Within r2SCAN, a random alloy of Cu0.5Ag0.5AlSe2 (space group I-42d) is found to have an E_f of -0.74 eV atom⁻¹. Within r2SCAN, monoclinic Nb₆C₅ (space group C2/m) is found to have an E_f of -0.70 eV atom⁻¹. Within r2SCAN+U, a chemically disordered alloy of Zn₀.₃₇₅Ni₀.₆₂₅O (space group Fm3̄m) is found to have an E_f of -1.37 eV atom⁻¹. Within r2SCAN+rVV10, Y₂Br₂Cl (space group C2/m) is found to have an E_f of -1.93 eV atom⁻¹. A random alloy of Cu2CdSiSeS3 (space group Pmn21) was studied in r2SCAN, where its E_f equals -0.59 eV atom⁻¹. Ag₂In₂GeS₆ (space group Cc) was studied in r2SCAN, where its E_f equals -0.53 eV atom⁻¹. A random alloy of InP0.756Sb0.244 (space group F-43m) was studied in r2SCAN+rVV10, where its E_f equals -0.29 eV atom⁻¹. Within r2SCAN, a chemically disordered alloy of SrY₁.₇₅Gd₀.₂₅O₄ (space group Pnma) is found to have an E_f of -3.61 eV atom⁻¹. Within r2SCAN+U+rVV10, Ge₂VI₆ (space group C2/m) is found to have an E_f of -0.46 eV atom⁻¹. A chemically disordered alloy of Cu₂CdSnSeS₃ (space group I4̄2m) was studied in r2SCAN, where its E_f equals -0.51 eV atom⁻¹. Within r2SCAN+rVV10, WMo3S8 (space group P-6m2) is found to have an E_f of -0.97 eV atom⁻¹. CaSc₂S₄ (space group Pnma) was studied in r2SCAN, where its E_f equals -2.28 eV atom⁻¹.